DFT results

tetragonal Li2ZnSiTe4 in I-42m by G₀W₀@r2SCAN, with spin-orbit coupling where it matters, at 300 K => G0W0 electron density-of-states effective mass 0.49 m0
tetragonal AgAlGeSe4 in I-4 by G₀W₀@r2SCAN, with spin-orbit coupling where it matters, at 300 K => G0W0 electron density-of-states effective mass 0.24 m0
chalcopyrite ZnSiAs2 in I-42d by G₀W₀@r2SCAN, with spin-orbit coupling where it matters, at 300 K => G0W0 electron density-of-states effective mass 0.59 m0
hexagonal BaZnBe2O4 in P-62c by G₀W₀@r2SCAN, with spin-orbit coupling where it matters, at 300 K => G0W0 electron density-of-states effective mass 0.64 m0
orthorhombic ScInTe3 in Cmc21, start: r²SCAN, carriers: electrons by G₀W₀@r2SCAN, with spin-orbit coupling where it matters, at 300 K => G0W0 electron density-of-states effective mass 2.12 m0
tetragonal Ag4SiO4 in P42/n by G₀W₀@r2SCAN, with spin-orbit coupling where it matters, at 300 K => G0W0 electron density-of-states effective mass 0.80 m0
Cd5Te4Se in P3m1 by G₀W₀@r2SCAN, with spin-orbit coupling where it matters, at 300 K => G0W0 electron density-of-states effective mass 0.15 m0
orthorhombic SrNb2O4 in Pbcm by G₀W₀@r2SCAN, with spin-orbit coupling where it matters, at 300 K => G0W0 electron density-of-states effective mass 2.83 m0
orthorhombic Ga2Te3 in Imm2, start: r²SCAN, carriers: electrons by G₀W₀@r2SCAN, with spin-orbit coupling where it matters, at 300 K => G0W0 electron density-of-states effective mass 0.61 m0
tetragonal AgMg2AlTe4 in I-42m by G₀W₀@r2SCAN, with spin-orbit coupling where it matters, at 300 K => G0W0 electron density-of-states effective mass 0.16 m0
trigonal Ba5Ta4O15 in P-3m1 by G₀W₀@r2SCAN, with spin-orbit coupling where it matters, at 300 K => G0W0 electron density-of-states effective mass 1.58 m0
CaSnN2 in Pna21 by G₀W₀@r2SCAN, with spin-orbit coupling where it matters, at 300 K => G0W0 electron density-of-states effective mass 0.25 m0
galena (PbS) in Fm-3m by G₀W₀@r2SCAN, with spin-orbit coupling where it matters, at 300 K => G0W0 electron density-of-states effective mass 0.26 m0
orthorhombic GeO in P212121 by G₀W₀@r2SCAN, with spin-orbit coupling where it matters, at 300 K => G0W0 electron density-of-states effective mass 0.77 m0